Q: What does DFT (r2SCAN) give for SrY8 (Fmmm)?
A: The incompressibility is 35 GPa.